DFT results

Formula & System & Method & Remark & Calculated band gap (counting any defect levels) [eV] \\
\hline
wurtzite Al$_{0.67}$Sc$_{0.33}$N co-doped with Ti on 2.08% of cation sites and C on 2.08% of anion sites & zero stress, one Al$_{31}$Sc$_{16}$TiCN$_{47}$ special quasirandom structure (SQS) & hybrid DFT (HSE06) & this method missed its lab check & 3.9 \\